compound & case & functional & remark & shift of the onset of the O K-edge absorption (relative to the same atom without the defect) [eV] & shift of the centroid of the O K-edge absorption (relative to the same atom without the defect) [eV] \\
\hline
low-density a-InGaZnO$_4$ (ρ = 5.53 g/cm³) & O atom (neighbours Zn at 1.95 Å (which has 4 O), Zn at 1.95 Å (4 O), Zn at 2.02 Å (4 O), Zn at 2.04 Å (4 O); 3.45 Å from the defect) at an O vacancy (charge 0; the missing O was bonded to 1 In, 1 Ga and 1 Zn; nearest metals Zn at 1.4 Å, Ga at 1.7 Å, In at 1.9 Å, Zn at 2.8 Å and Zn at 3.4 Å) & LAK with a full core hole on r2SCAN geometries & such values missed their lab check; a learned potential made the glass & -0.14 & 0.30 \\